Relaxed structures from a DFT study of these cases:
- MoCl5 adsorbed on a full inhibitor layer of 2,2,6,6-tetramethyl-3,5-heptanedione (enol) (bound by Hthd + OH* → C11H19O2* + H2O; 1.8 per nm²) on amorphous Al2O3 with 7.2 OH per nm²
- the reaction O-H* + MoCl5 → O-MoCl4* + HCl at a full inhibitor layer of 2,2,6,6-tetramethyl-3,5-heptanedione (enol) (bound by Hthd + OH* → C11H19O2* + H2O; 1.8 per nm²) on amorphous Al2O3 with 7.2 OH per nm²
- MoCl5 adsorbed on a full inhibitor layer of 2,2,6,6-tetramethyl-3,5-heptanedione (enol) (bound by Hthd + OH* → C11H19O2* + H2O; 1.8 per nm²), less one molecule per cell, on amorphous Al2O3 with 7.2 OH per nm²
- the reaction O-H* + MoCl5 → O-MoCl4* + HCl at a full inhibitor layer of 2,2,6,6-tetramethyl-3,5-heptanedione (enol) (bound by Hthd + OH* → C11H19O2* + H2O; 1.8 per nm²), less one molecule per cell, on amorphous Al2O3 with 7.2 OH per nm²
- the reaction [C11H19O2]* + MoCl5 → Cl* + [C11H19O2]MoCl4* at a full inhibitor layer of 2,2,6,6-tetramethyl-3,5-heptanedione (enol) (bound by Hthd + OH* → C11H19O2* + H2O; 1.8 per nm²), less one molecule per cell, on amorphous Al2O3 with 7.2 OH per nm²

They can include metastable forms and reference structures, such as a clean host or a free molecule. Learned potentials proposed many of the starting structures, and made any amorphous part.

A slab (Al36C11Cl5H32MoO62, net moment 1 μB), relaxed in r2SCAN+rVV10 with the first 52 atoms held:
147
Lattice="10.3634 0 0 -0.0736 10.699 0 0 0 27.5" pbc="T T F"
H 0.559 4.656 6
H 9.607 0.713 6.199
H 5.632 10.403 6.731
O 0.467 5.129 6.829
O 9.748 10.666 6.761
H 9.216 6.821 7.071
O 5.081 10.394 7.52
H 5.85 3.325 7.611
H 1.074 0.032 7.696
O 8.667 6.339 7.703
O 9.895 2.857 7.856
O 7.309 9.059 7.923
O 7.394 1.112 8.008
O 5.21 2.731 8.013
O 2.407 3.369 8.13
Al 9.449 4.684 8.081
Al 1.776 5.05 8.104
O 2.843 6.349 8.106
Al 8.641 10.293 8.097
O 1.708 0.529 8.281
Al 1.059 2.227 8.485
Al 5.694 1.061 8.626
O 7.882 4.029 8.639
O 9.609 8.793 8.656
Al 8.473 2.212 8.85
Al 5.698 9.097 8.78
Al 8.071 7.672 8.858
O 3.776 9.044 9.201
Al 3.864 3.176 9.336
O 0.419 4.942 9.326
O 9.387 0.712 9.424
Al 3.141 7.388 9.432
O 4.031 1.361 9.509
O 6.329 7.542 9.528
Al 2.936 10.63 9.5
O 5.972 10.427 9.972
Al 6.879 4.149 10.114
O 0.801 2.328 10.245
O 5.134 4.168 10.174
Al 10.305 8.272 10.16
O 1.593 7.613 10.329
O 9.011 7.104 10.36
O 7.605 2.534 10.503
O 2.728 4.054 10.619
Al 0.226 0.58 10.739
O 4.096 6.629 10.674
Al 0.954 4.024 10.781
O 1.936 10.629 10.955
O 7.274 5.504 11.122
Al 5.875 6.843 11.183
O 9.971 9.604 11.252
Al 4.009 4.947 11.604
Al 5.9 10.103 11.634
Al 8.88 5.93 11.695
O 10.052 4.577 11.923
Al 8.008 1.823 12.091
Al 1.996 7.265 12.081
O 9.718 1.296 12.216
O 6.399 8.443 12.191
O 4.406 10.502 12.496
O 6.874 0.554 12.588
O 2.491 5.652 12.578
O 5.243 5.975 12.624
O 4.538 3.563 12.747
O 0.298 7.466 12.698
Al 2.56 10.421 12.703
Al 10.102 9.158 12.899
O 7.618 3.143 13.146
O 2.726 8.551 13.052
O 2.373 1.41 13.354
O 8.639 5.946 13.507
O 0.859 10.266 13.57
Al 0.343 1.241 13.749
Al 3.524 2.604 13.828
Al 6.023 3.353 13.768
Al 9.727 4.368 13.79
Al 7.086 8.504 13.875
Al 5.399 0.266 13.99
O 8.833 8.657 13.975
O 0.441 2.981 14.085
Al 2.305 5.366 14.338
Al 5.164 6.141 14.332
O 5.098 1.916 14.496
H 1.301 3.262 14.535
O 0.582 5.544 14.516
Al 9.998 7.063 14.459
O 2.745 3.779 14.83
O 3.528 6.622 14.834
O 6.519 7.15 14.813
O 6.608 9.985 14.789
O 6.087 4.718 14.916
Al 2.853 8.338 14.881
O 3.798 10.007 14.904
O 9.342 1.082 14.991
Al 7.687 5.623 15.091
O 8.718 4.119 15.297
O 1.046 8.097 15.251
Al 8.057 10.66 15.642
H 3.544 10.494 15.702
O 8.898 6.747 15.927
Al 8.973 2.606 16.191
H 0.828 8.308 16.172
H 2.624 1.502 16.323
H 8.604 7.586 16.343
O 7.528 1.46 16.481
O 8.517 9.392 16.735
O 3.225 8.385 16.769
O 0.266 2.286 16.908
H 4.104 8.768 16.898
H 1.808 0.197 17.215
H 6.906 1.606 17.195
C 2.538 1.003 17.293
H 3.339 3.585 17.398
Cl 1.593 5.867 17.397
H 9.078 9.546 17.497
H 3.503 0.571 17.576
O 8.454 3.447 17.803
C 0.785 2.619 18.036
Cl 4.772 6.133 18.016
H 7.643 5.958 18.254
C 2.152 2.028 18.359
C 3.226 3.124 18.38
Mo 2.89 7.369 18.547
H 4.18 2.672 18.667
Cl 0.916 8.685 18.694
C 9.155 3.813 18.806
H 9.192 6.517 18.906
C 0.131 3.433 18.96
H 2.995 3.902 19.108
H 6.484 3.935 19.243
C 8.236 6.057 19.163
Cl 4.182 9.103 19.439
C 2.09 1.363 19.744
H 1.297 0.617 19.799
C 8.441 4.685 19.829
H 7.699 6.717 19.847
H 3.036 0.86 19.945
H 0.659 3.719 19.854
C 7.077 4.059 20.148
H 1.929 2.102 20.529
H 7.194 3.085 20.63
Cl 2.619 6.417 20.59
H 6.526 4.712 20.827
H 10.179 5.394 20.941
C 9.237 4.872 21.119
H 9.451 3.917 21.606
H 8.653 5.478 21.813

A slab (Al36C11Cl5H32MoO62, net moment 1 μB), relaxed in r2SCAN+rVV10 with the first 52 atoms held:
147
Lattice="10.3634 0 0 -0.0736 10.699 0 0 0 27.5" pbc="T T F"
H 0.559 4.656 6
H 9.607 0.713 6.199
H 5.632 10.403 6.731
O 0.467 5.129 6.829
O 9.748 10.666 6.761
H 9.216 6.821 7.071
O 5.081 10.394 7.52
H 5.85 3.325 7.611
H 1.074 0.032 7.696
O 8.667 6.339 7.703
O 9.895 2.857 7.856
O 7.309 9.059 7.923
O 7.394 1.112 8.008
O 5.21 2.731 8.013
O 2.407 3.369 8.13
Al 9.449 4.684 8.081
Al 1.776 5.05 8.104
O 2.843 6.349 8.106
Al 8.641 10.293 8.097
O 1.708 0.529 8.281
Al 1.059 2.227 8.485
Al 5.694 1.061 8.626
O 7.882 4.029 8.639
O 9.609 8.793 8.656
Al 8.473 2.212 8.85
Al 5.698 9.097 8.78
Al 8.071 7.672 8.858
O 3.776 9.044 9.201
Al 3.864 3.176 9.336
O 0.419 4.942 9.326
O 9.387 0.712 9.424
Al 3.141 7.388 9.432
O 4.031 1.361 9.509
O 6.329 7.542 9.528
Al 2.936 10.63 9.5
O 5.972 10.427 9.972
Al 6.879 4.149 10.114
O 0.801 2.328 10.245
O 5.134 4.168 10.174
Al 10.305 8.272 10.16
O 1.593 7.613 10.329
O 9.011 7.104 10.36
O 7.605 2.534 10.503
O 2.728 4.054 10.619
Al 0.226 0.58 10.739
O 4.096 6.629 10.674
Al 0.954 4.024 10.781
O 1.936 10.629 10.955
O 7.274 5.504 11.122
Al 5.875 6.843 11.183
O 9.971 9.604 11.252
Al 4.009 4.947 11.604
Al 5.89 10.112 11.644
Al 8.885 5.932 11.696
O 10.057 4.584 11.922
Al 8.012 1.817 12.087
Al 1.994 7.278 12.083
O 9.725 1.294 12.212
O 6.401 8.447 12.194
O 6.882 0.55 12.58
O 2.488 5.662 12.559
O 5.228 5.978 12.63
O 4.402 10.492 12.552
O 4.545 3.543 12.737
O 0.288 7.446 12.676
Al 2.548 10.415 12.684
Al 10.107 9.14 12.893
O 7.629 3.142 13.136
O 2.715 8.567 13.076
O 2.391 1.375 13.385
O 8.649 5.939 13.511
O 0.847 10.26 13.575
Al 0.355 1.25 13.743
Al 3.549 2.575 13.831
Al 6.032 3.334 13.756
Al 9.733 4.366 13.789
Al 7.099 8.504 13.877
O 0.475 2.997 14.022
O 8.852 8.641 13.989
Al 5.412 0.221 14.05
Al 2.306 5.355 14.299
Al 5.159 6.141 14.342
O 5.119 1.894 14.501
H 1.324 3.264 14.499
Al 9.987 7.048 14.466
O 0.6 5.552 14.551
O 2.759 3.779 14.789
O 3.499 6.614 14.846
O 6.529 7.14 14.794
O 6.696 10 14.794
O 6.085 4.706 14.896
Al 2.873 8.332 14.913
O 9.377 1.117 14.99
O 4.02 9.794 15.045
Al 7.68 5.605 15.088
O 0.996 8.118 15.241
O 8.72 4.104 15.288
Al 8.143 10.652 15.642
H 0.591 8.846 15.739
O 8.891 6.71 15.937
H 4.251 9.881 15.987
Al 8.994 2.618 16.221
H 2.505 1.326 16.348
H 8.629 7.552 16.358
O 7.617 1.396 16.566
O 8.837 9.411 16.665
O 0.312 2.397 16.883
H 3.171 3.704 16.912
O 2.915 8.257 16.89
H 2.069 7.799 17.032
H 6.983 1.509 17.275
C 2.533 1.054 17.405
Cl 5.055 6.158 17.542
H 1.811 0.25 17.569
H 3.527 0.669 17.643
H 8.804 9.543 17.615
O 8.45 3.471 17.811
C 3.268 3.37 17.943
C 0.835 2.767 18.002
Cl 5.463 9.477 17.974
H 4.275 2.961 18.079
C 2.246 2.272 18.283
H 7.741 6.099 18.362
H 3.157 4.222 18.612
Mo 3.898 7.825 18.643
C 9.155 3.851 18.807
C 0.147 3.535 18.935
Cl 2.023 6.477 19.009
H 9.309 6.514 19.074
H 6.451 4.089 19.175
C 8.32 6.101 19.284
C 2.41 1.938 19.772
H 0.664 3.833 19.829
Cl 2.791 9.448 19.821
H 3.39 1.488 19.931
C 8.434 4.677 19.861
H 7.813 6.744 20.005
H 1.65 1.24 20.125
C 7.038 4.089 20.093
H 2.363 2.839 20.384
H 7.105 3.063 20.465
Cl 5.008 7.191 20.55
H 6.507 4.686 20.835
H 10.141 5.266 21.093
C 9.188 4.743 21.189
H 9.375 3.747 21.597
H 8.585 5.295 21.911

A slab (Al36C11H32O62), relaxed in r2SCAN+rVV10 with the first 52 atoms held:
141
Lattice="10.3634 0 0 -0.0736 10.699 0 0 0 30" pbc="T T F"
H 0.559 4.656 6
H 9.607 0.713 6.199
H 5.632 10.403 6.731
O 0.467 5.129 6.829
O 9.748 10.666 6.761
H 9.216 6.821 7.071
O 5.081 10.394 7.52
H 5.85 3.325 7.611
H 1.074 0.032 7.696
O 8.667 6.339 7.703
O 9.895 2.857 7.856
O 7.309 9.059 7.923
O 7.394 1.112 8.008
O 5.21 2.731 8.013
O 2.407 3.369 8.13
Al 9.449 4.684 8.081
Al 1.776 5.05 8.104
O 2.843 6.349 8.106
Al 8.641 10.293 8.097
O 1.708 0.529 8.281
Al 1.059 2.227 8.485
Al 5.694 1.061 8.626
O 7.882 4.029 8.639
O 9.609 8.793 8.656
Al 8.473 2.212 8.85
Al 5.698 9.097 8.78
Al 8.071 7.672 8.858
O 3.776 9.044 9.201
Al 3.864 3.176 9.336
O 0.419 4.942 9.326
O 9.387 0.712 9.424
Al 3.141 7.388 9.432
O 4.031 1.361 9.509
O 6.329 7.542 9.528
Al 2.936 10.63 9.5
O 5.972 10.427 9.972
Al 6.879 4.149 10.114
O 0.801 2.328 10.245
O 5.134 4.168 10.174
Al 10.305 8.272 10.16
O 1.593 7.613 10.329
O 9.011 7.104 10.36
O 7.605 2.534 10.503
O 2.728 4.054 10.619
Al 0.226 0.58 10.739
O 4.096 6.629 10.674
Al 0.954 4.024 10.781
O 1.936 10.629 10.955
O 7.274 5.504 11.122
Al 5.875 6.843 11.183
O 9.971 9.604 11.252
Al 4.009 4.947 11.604
Al 5.896 10.116 11.64
Al 8.887 5.932 11.693
O 10.054 4.574 11.926
Al 8.014 1.818 12.086
Al 1.993 7.28 12.088
O 9.727 1.302 12.216
O 6.389 8.439 12.182
O 4.4 10.512 12.504
O 6.892 0.549 12.58
O 2.491 5.665 12.573
O 5.237 5.974 12.628
O 4.536 3.558 12.743
O 0.275 7.443 12.679
Al 2.556 10.409 12.696
Al 10.101 9.143 12.901
O 7.63 3.142 13.147
O 2.722 8.552 13.078
O 2.371 1.4 13.359
O 8.638 5.939 13.509
O 0.857 10.258 13.561
Al 0.371 1.239 13.736
Al 3.532 2.588 13.828
Al 6.024 3.34 13.757
Al 9.72 4.349 13.786
Al 7.072 8.487 13.858
Al 5.366 0.23 14.035
O 8.821 8.666 13.987
O 0.445 2.976 14.082
Al 2.3 5.366 14.315
Al 5.147 6.136 14.335
O 5.111 1.912 14.494
H 1.308 3.266 14.52
O 0.581 5.517 14.541
Al 9.993 7.035 14.456
O 2.745 3.78 14.814
O 6.519 7.131 14.809
O 6.633 9.966 14.769
O 6.073 4.706 14.918
O 3.516 6.593 14.893
Al 2.857 8.352 14.948
O 3.921 9.974 14.928
O 9.382 1.072 14.998
Al 7.674 5.61 15.077
O 0.994 8.056 15.184
O 8.706 4.105 15.296
Al 8.107 10.597 15.573
O 8.889 6.719 15.938
H 3.943 10.049 15.898
H 0.826 8.386 16.075
Al 8.915 2.566 16.155
H 8.612 7.577 16.323
O 7.524 1.369 16.431
H 2.633 1.886 16.425
O 2.99 8.622 16.724
O 8.618 9.375 16.718
O 0.177 2.384 16.986
H 6.823 1.524 17.063
H 2.987 4.288 17.145
H 3.057 7.846 17.278
C 2.666 1.595 17.473
H 2.111 0.662 17.59
H 8.934 9.654 17.578
H 3.708 1.406 17.746
O 8.238 3.384 17.744
C 0.666 3.029 17.979
H 6.473 5.079 18.062
H 7.578 6.469 18.119
C 2.969 3.976 18.19
C 2.111 2.71 18.359
H 3.996 3.754 18.494
C 8.899 4.053 18.602
C 10.287 3.944 18.731
C 7.057 5.723 18.722
H 2.603 4.797 18.81
H 6.369 6.247 19.388
H 0.426 4.495 19.509
C 8.053 4.899 19.551
C 2.153 2.254 19.827
H 6.647 3.264 19.839
H 9.511 6.493 19.808
H 1.511 1.385 19.987
H 3.176 1.971 20.085
C 7.275 3.92 20.445
C 8.886 5.838 20.419
H 1.836 3.044 20.51
H 7.953 3.302 21.037
H 8.22 6.467 21.013
H 6.632 4.478 21.129
H 9.528 5.293 21.113

A slab (Al36C11Cl5H32MoO62, net moment 1 μB), relaxed in r2SCAN+rVV10 with the first 52 atoms held:
147
Lattice="10.3634 0 0 -0.0736 10.699 0 0 0 27.5" pbc="T T F"
H 0.559 4.656 6
H 9.607 0.713 6.199
H 5.632 10.403 6.731
O 0.467 5.129 6.829
O 9.748 10.666 6.761
H 9.216 6.821 7.071
O 5.081 10.394 7.52
H 5.85 3.325 7.611
H 1.074 0.032 7.696
O 8.667 6.339 7.703
O 9.895 2.857 7.856
O 7.309 9.059 7.923
O 7.394 1.112 8.008
O 5.21 2.731 8.013
O 2.407 3.369 8.13
Al 9.449 4.684 8.081
Al 1.776 5.05 8.104
O 2.843 6.349 8.106
Al 8.641 10.293 8.097
O 1.708 0.529 8.281
Al 1.059 2.227 8.485
Al 5.694 1.061 8.626
O 7.882 4.029 8.639
O 9.609 8.793 8.656
Al 8.473 2.212 8.85
Al 5.698 9.097 8.78
Al 8.071 7.672 8.858
O 3.776 9.044 9.201
Al 3.864 3.176 9.336
O 0.419 4.942 9.326
O 9.387 0.712 9.424
Al 3.141 7.388 9.432
O 4.031 1.361 9.509
O 6.329 7.542 9.528
Al 2.936 10.63 9.5
O 5.972 10.427 9.972
Al 6.879 4.149 10.114
O 0.801 2.328 10.245
O 5.134 4.168 10.174
Al 10.305 8.272 10.16
O 1.593 7.613 10.329
O 9.011 7.104 10.36
O 7.605 2.534 10.503
O 2.728 4.054 10.619
Al 0.226 0.58 10.739
O 4.096 6.629 10.674
Al 0.954 4.024 10.781
O 1.936 10.629 10.955
O 7.274 5.504 11.122
Al 5.875 6.843 11.183
O 9.971 9.604 11.252
Al 4.009 4.947 11.604
Al 5.893 10.106 11.642
Al 8.883 5.933 11.696
O 10.059 4.585 11.921
Al 8.012 1.822 12.09
Al 1.995 7.262 12.077
O 9.728 1.307 12.205
O 6.401 8.444 12.196
O 4.409 10.498 12.546
O 6.882 0.547 12.585
O 2.508 5.662 12.592
O 5.235 5.983 12.633
O 0.294 7.448 12.673
Al 2.557 10.431 12.675
O 4.537 3.556 12.756
Al 10.12 9.144 12.894
O 2.722 8.567 13.041
O 7.61 3.144 13.132
O 2.401 1.391 13.383
O 8.649 5.947 13.508
O 0.864 10.273 13.554
Al 0.37 1.261 13.729
Al 6.026 3.348 13.769
Al 9.752 4.375 13.787
Al 3.548 2.588 13.861
Al 7.102 8.498 13.879
Al 5.443 0.239 14.029
O 0.492 3.005 14.033
O 8.853 8.651 13.978
Al 2.319 5.359 14.347
Al 5.165 6.15 14.344
O 5.124 1.898 14.508
H 1.332 3.27 14.528
O 0.603 5.555 14.529
Al 9.997 7.055 14.46
O 2.773 3.782 14.846
O 6.53 7.145 14.816
O 6.699 9.993 14.797
O 9.376 1.124 14.947
O 6.085 4.718 14.917
O 3.519 6.638 14.881
Al 2.851 8.339 14.851
O 4.007 9.792 15.022
Al 7.691 5.608 15.09
O 1.02 8.127 15.203
O 8.727 4.102 15.27
Al 8.181 10.633 15.609
O 8.905 6.714 15.927
H 0.642 8.694 15.895
H 4.206 9.904 15.964
Al 8.978 2.606 16.192
H 2.338 1.035 16.42
H 8.659 7.55 16.369
O 7.625 1.37 16.531
O 8.905 9.404 16.62
O 0.253 2.317 16.921
O 2.952 8.363 16.888
H 6.988 1.459 17.243
H 3.087 3.26 17.291
C 2.247 0.639 17.433
H 1.371 10.595 17.445
Cl 1.382 5.67 17.637
H 8.988 9.543 17.566
H 3.181 0.143 17.702
O 8.412 3.476 17.76
Cl 5.871 9.797 18.019
C 0.641 2.393 18.148
C 3.098 2.811 18.285
H 7.397 5.714 18.343
Mo 2.654 7.445 18.293
C 1.991 1.757 18.445
H 4.065 2.322 18.438
Cl 4.478 6.021 18.351
C 9.016 3.621 18.874
H 8.946 6.327 18.949
H 3 3.605 19.025
H 5.089 9.31 18.965
C 10.259 3.03 19.135
C 8.013 5.838 19.233
Cl 0.667 8.331 19.159
H 6.36 3.641 19.313
C 2.042 1.189 19.866
C 8.283 4.477 19.896
H 7.474 6.483 19.93
H 1.243 0.469 20.047
H 2.992 0.672 20.008
H 0.32 3.12 20.12
C 6.949 3.787 20.219
Cl 3.65 8.489 20.167
H 1.984 1.976 20.62
H 7.113 2.817 20.696
H 6.368 4.411 20.901
H 10.035 5.185 20.976
C 9.081 4.693 21.179
H 9.274 3.755 21.705
H 8.512 5.337 21.851

A slab (Al36C11Cl4H31MoO62, net moment 1 μB), relaxed in r2SCAN+rVV10 with the first 52 atoms held:
145
Lattice="10.3634 0 0 -0.0736 10.699 0 0 0 27.5" pbc="T T F"
H 0.559 4.656 6
H 9.607 0.713 6.199
H 5.632 10.403 6.731
O 0.467 5.129 6.829
O 9.748 10.666 6.761
H 9.216 6.821 7.071
O 5.081 10.394 7.52
H 5.85 3.325 7.611
H 1.074 0.032 7.696
O 8.667 6.339 7.703
O 9.895 2.857 7.856
O 7.309 9.059 7.923
O 7.394 1.112 8.008
O 5.21 2.731 8.013
O 2.407 3.369 8.13
Al 9.449 4.684 8.081
Al 1.776 5.05 8.104
O 2.843 6.349 8.106
Al 8.641 10.293 8.097
O 1.708 0.529 8.281
Al 1.059 2.227 8.485
Al 5.694 1.061 8.626
O 7.882 4.029 8.639
O 9.609 8.793 8.656
Al 8.473 2.212 8.85
Al 5.698 9.097 8.78
Al 8.071 7.672 8.858
O 3.776 9.044 9.201
Al 3.864 3.176 9.336
O 0.419 4.942 9.326
O 9.387 0.712 9.424
Al 3.141 7.388 9.432
O 4.031 1.361 9.509
O 6.329 7.542 9.528
Al 2.936 10.63 9.5
O 5.972 10.427 9.972
Al 6.879 4.149 10.114
O 0.801 2.328 10.245
O 5.134 4.168 10.174
Al 10.305 8.272 10.16
O 1.593 7.613 10.329
O 9.011 7.104 10.36
O 7.605 2.534 10.503
O 2.728 4.054 10.619
Al 0.226 0.58 10.739
O 4.096 6.629 10.674
Al 0.954 4.024 10.781
O 1.936 10.629 10.955
O 7.274 5.504 11.122
Al 5.875 6.843 11.183
O 9.971 9.604 11.252
Al 4.009 4.947 11.604
Al 5.897 10.103 11.636
Al 8.883 5.93 11.698
O 10.06 4.58 11.926
Al 8.011 1.823 12.091
Al 1.995 7.261 12.074
O 9.724 1.301 12.215
O 6.4 8.444 12.195
O 4.407 10.508 12.511
O 6.876 0.553 12.584
O 2.502 5.658 12.587
O 5.237 5.982 12.631
O 0.3 7.455 12.688
Al 2.559 10.435 12.681
O 4.54 3.561 12.752
Al 10.113 9.15 12.898
O 2.728 8.563 13.026
O 7.619 3.143 13.142
O 2.387 1.406 13.365
O 8.648 5.941 13.512
O 0.868 10.268 13.56
Al 0.357 1.247 13.746
Al 3.538 2.599 13.846
Al 6.028 3.352 13.77
Al 9.741 4.369 13.796
Al 7.096 8.503 13.88
Al 5.427 0.258 13.997
O 8.845 8.648 13.974
O 0.464 2.988 14.076
Al 2.314 5.365 14.344
Al 5.169 6.146 14.343
O 5.114 1.908 14.503
H 1.318 3.264 14.54
O 0.596 5.548 14.533
Al 9.998 7.056 14.46
O 2.762 3.785 14.841
O 6.529 7.147 14.815
Al 2.864 8.349 14.831
O 6.654 9.993 14.79
O 6.09 4.718 14.918
O 3.524 6.641 14.861
O 3.908 9.906 14.942
O 9.364 1.09 14.982
Al 7.693 5.615 15.099
O 1.045 8.107 15.216
O 8.726 4.107 15.295
Al 8.105 10.65 15.642
O 8.906 6.734 15.931
H 3.888 10.189 15.865
H 0.758 8.473 16.065
Al 8.996 2.603 16.203
H 2.526 1.265 16.357
H 8.629 7.571 16.36
O 7.572 1.429 16.508
O 8.633 9.381 16.704
O 3.09 8.426 16.811
O 0.282 2.276 16.92
H 6.954 1.571 17.227
H 1.674 0.002 17.266
C 2.431 0.785 17.333
H 3.209 3.404 17.404
H 9.074 9.54 17.541
H 3.384 0.318 17.606
Cl 1.479 5.703 17.671
O 8.467 3.443 17.799
C 0.725 2.422 18.121
Cl 4.631 6.064 18.13
Mo 2.792 7.487 18.213
C 2.094 1.815 18.411
C 3.171 2.911 18.375
H 7.547 5.764 18.36
H 4.143 2.448 18.571
C 9.109 3.638 18.885
Cl 0.754 8.511 18.871
H 9.102 6.344 18.981
C 0.016 3.095 19.11
H 3.001 3.667 19.142
H 6.446 3.729 19.332
C 8.158 5.871 19.255
C 2.104 1.148 19.793
H 1.303 0.417 19.9
H 3.05 0.622 19.93
C 8.395 4.502 19.914
H 7.625 6.522 19.951
H 0.484 3.237 20.069
Cl 3.694 8.365 20.137
C 7.043 3.848 20.236
H 2.018 1.883 20.594
H 7.181 2.87 20.705
H 6.485 4.483 20.926
H 10.152 5.187 21
C 9.198 4.694 21.197
H 9.389 3.747 21.706
H 8.632 5.329 21.88

A slab (Al36C11H32O62), relaxed in r2SCAN+rVV10 with the first 52 atoms held:
141
Lattice="10.3634 0 0 -0.0736 10.699 0 0 0 30" pbc="T T F"
H 0.559 4.656 6
H 9.607 0.713 6.199
H 5.632 10.403 6.731
O 0.467 5.129 6.829
O 9.748 10.666 6.761
H 9.216 6.821 7.071
O 5.081 10.394 7.52
H 5.85 3.325 7.611
H 1.074 0.032 7.696
O 8.667 6.339 7.703
O 9.895 2.857 7.856
O 7.309 9.059 7.923
O 7.394 1.112 8.008
O 5.21 2.731 8.013
O 2.407 3.369 8.13
Al 9.449 4.684 8.081
Al 1.776 5.05 8.104
O 2.843 6.349 8.106
Al 8.641 10.293 8.097
O 1.708 0.529 8.281
Al 1.059 2.227 8.485
Al 5.694 1.061 8.626
O 7.882 4.029 8.639
O 9.609 8.793 8.656
Al 8.473 2.212 8.85
Al 5.698 9.097 8.78
Al 8.071 7.672 8.858
O 3.776 9.044 9.201
Al 3.864 3.176 9.336
O 0.419 4.942 9.326
O 9.387 0.712 9.424
Al 3.141 7.388 9.432
O 4.031 1.361 9.509
O 6.329 7.542 9.528
Al 2.936 10.63 9.5
O 5.972 10.427 9.972
Al 6.879 4.149 10.114
O 0.801 2.328 10.245
O 5.134 4.168 10.174
Al 10.305 8.272 10.16
O 1.593 7.613 10.329
O 9.011 7.104 10.36
O 7.605 2.534 10.503
O 2.728 4.054 10.619
Al 0.226 0.58 10.739
O 4.096 6.629 10.674
Al 0.954 4.024 10.781
O 1.936 10.629 10.955
O 7.274 5.504 11.122
Al 5.875 6.843 11.183
O 9.971 9.604 11.252
Al 4.009 4.947 11.604
Al 5.894 10.112 11.638
Al 8.888 5.933 11.694
O 10.059 4.573 11.933
Al 8.008 1.819 12.087
Al 1.986 7.28 12.09
O 9.727 1.313 12.206
O 6.389 8.439 12.187
O 4.399 10.513 12.497
O 6.891 0.542 12.584
O 2.489 5.666 12.576
O 5.236 5.974 12.63
O 4.524 3.556 12.743
O 0.264 7.439 12.674
Al 2.556 10.409 12.696
Al 10.1 9.14 12.902
O 7.606 3.143 13.135
O 2.709 8.554 13.083
O 2.365 1.403 13.353
O 8.64 5.939 13.511
O 0.852 10.261 13.563
Al 0.37 1.246 13.721
Al 3.525 2.588 13.834
Al 6.011 3.344 13.752
Al 9.742 4.357 13.789
Al 7.068 8.492 13.865
Al 5.372 0.235 14.025
O 8.819 8.671 13.997
O 0.45 2.975 14.116
Al 2.306 5.373 14.321
Al 5.14 6.146 14.338
O 5.107 1.912 14.495
H 1.326 3.266 14.539
O 0.586 5.531 14.549
Al 9.98 7.036 14.462
O 2.744 3.786 14.816
O 6.519 7.131 14.809
O 6.632 9.972 14.782
O 9.352 1.074 14.943
O 6.063 4.707 14.916
O 3.508 6.608 14.895
O 3.925 9.977 14.915
Al 2.844 8.363 14.958
Al 7.668 5.593 15.067
O 0.967 8.067 15.197
O 8.708 4.088 15.274
Al 8.117 10.598 15.567
O 8.872 6.697 15.948
H 3.931 10.088 15.88
H 0.697 8.581 15.968
Al 8.963 2.552 16.134
H 8.59 7.551 16.333
H 2.454 1.253 16.472
O 7.577 1.366 16.486
O 2.998 8.677 16.717
O 8.706 9.389 16.696
H 3.289 2.736 16.946
O 0.182 2.176 16.973
H 6.84 1.539 17.071
C 2.94 1.767 17.303
H 2.749 7.977 17.32
H 3.801 1.167 17.614
H 8.826 9.658 17.607
O 8.393 3.487 17.721
H 7.153 5.882 18.048
C 0.701 2.616 18.065
H 1.007 10.662 18.116
C 1.984 1.909 18.49
C 9.119 3.987 18.629
H 9.519 6.669 18.568
C 1.546 0.5 18.943
C 0.086 3.583 18.85
H 6.44 4.54 18.946
C 7.091 5.41 19.031
H 2.351 10.629 19.254
H 2.955 3.648 19.371
C 8.478 5.029 19.545
C 2.703 2.619 19.636
C 9.368 6.282 19.578
H 0.61 3.979 19.705
H 6.633 6.124 19.719
H 0.846 0.554 19.782
H 3.636 2.096 19.858
H -0.018 6.077 20.016
H 8.885 7.055 20.182
H 2.106 2.629 20.55
H 7.705 3.552 20.949
C 8.349 4.435 20.957
H 9.319 4.148 21.365
H 7.903 5.175 21.625
